First-principles data

[PBE+D3(BJ)] InSb3Se3Te3 [Cm]: average of the 5 shortest interatomic distances from the In site = 2.817 Å